First-principles data

CaV2O6 (C2/m), H in an interstitial position, under the most favorable growth conditions for the defect | r²SCAN with HSE06 band edges | formation energy with Fermi level in mid gap -0.29 eV